Crystal  Case  Method  Remark  Gibbs energy barrier at 25 °C (largest rise from the reactants or any minimum reached first) [kJ/mol]
aqueous-phase Ge–Si bond scission by HF2⁻ in the Ge(OSiH3)3-SiH3 model cluster for SiGe under native oxide  1 M etchant, 3 more waters treated explicitly, associative channel, distinct from the lowest-lying path found  PBE0-D3(BJ)/SMD//B3LYP-D4  this method missed its lab check; ωB97M-V's barriers for Ge and SiGe are far above those from measured etch rates  173.7